{"compound": "gas-phase reaction Sc(OtBu)3 → Sc(OtBu)2 + OtBu", "method": "ωB97M(2)//PBE0-D3(BJ)", "remark": "not checked against measurements", "bond dissociation enthalpy (BDE) at 298 K [kJ/mol]": 478.3}
{"compound": "gas-phase ion-pair formation e⁻ + Mn(MeCp) → Mn⁺ + MeCp⁻ + e⁻", "method": "B2GP-PLYP-D3(BJ)//ωB97X-D3(BJ)", "remark": "not checked against measurements", "thermodynamic threshold (T = 0 K) [eV]": 7.96}
{"compound": "loss of neutral AsH3 from AlCl3(AsH3)⁻ to form AlCl3⁻ in the gas phase", "method": "ωB97M-V//ωB97X-D3(BJ)", "remark": "not checked against measurements", "ΔE of dissociation at 0 K [eV]": 0.21}
{"compound": "Al5Y3O12 garnet", "system": "substitutional B on the O site", "method": "HSE06", "remark": "a charge may not be stable; the carriers may be the host's own; the host's gap may be too narrow", "(2−/3−) triple acceptor level above the valence band [eV]": 6.24, "(2−/3−) triple acceptor level below the conduction band [eV]": 0.05}
{"compound": "Ru(cyclo[CCHCHCHCHCH])(chd) adsorbed on Ru(0001) precovered with 7.5 CO per nm²", "system": "1.59 nm² cell, chd: 1,3-cyclohexadiene", "method": "RPBE//rev-vdW-DF2", "remark": "the same calculation in rev-vdW-DF2 missed its lab check on clean surfaces", "formation energy w.r.t. Ru(s) + CH4(g) + H2(g) [eV]": 16.55, "change in adsorption energy relative to the clean surface (positive = weaker binding) [eV]": 2.30}
{"compound": "gas-phase reaction Cu(Me-amd) → Cu + Me-amd", "system": "Me-amd: N,N'-dimethylacetamidinate", "method": "PBE0-D3(BJ)", "remark": "not checked against measurements", "ΔH_r(T = 298 K) [kJ/mol]": 236.8, "entropy change of the reaction at 298 K and 1 bar [J/(mol K)]": 125}
{"compound": "free-standing (010) slab of polar orthorhombic (Pca21) ZrO2 with 5 cation layers", "system": "polar axis [001], no adsorbates", "method": "one-shot HSE06 on r2SCAN+rVV10 orbitals and geometries", "remark": "not checked against measurements; it may have no barrier to the lower form; only metastable; the k-mesh can miss a band edge", "electron affinity from the bulk band edge for the surface with the higher vacuum level [eV]": 2.82, "bulk-referenced electron affinity (lower-vacuum-level side) [eV]": 2.76}
{"compound": "amorphous In-Ga-Zn oxide (In:Ga:Zn = 4:2:3)", "system": "O atom (bonded to 2 In and 1 Ga; 3.35 Å from the defect) at an O vacancy (charge +2; the missing O was bonded to 4 In; nearest metals In at 2.3 Å, In at 2.3 Å, In at 2.6 Å, In at 2.6 Å and In at 3.3 Å)", "method": "r²SCAN", "remark": "such values missed their lab check; a learned potential made the glass", "¹⁷O quadrupole coupling C_Q (eQV_zz/h) [MHz]": 4.69, "electric-field-gradient (EFG) asymmetry η": 0.35}